{"compound": "Cu2KH3P2O8F2", "space_group": "C2/m, No. 12", "method": "r2SCAN+U", "remark": "the magnetic order is undecided", "largest atomic moment [μB]": 0.77, "magnetisation [T]": 0.00, "lead of parallel spins over the best other order [meV per magnetic atom]": 0.0}
{"compound": "Zn2CdMgS4", "space_group": "I-42m, No. 121", "method": "r2SCANh", "electronic permittivity": 4.77, "lowest optical vibration at Γ [cm⁻¹]": 78, "highest vibration at Γ, with the longitudinal shift [cm⁻¹]": 404}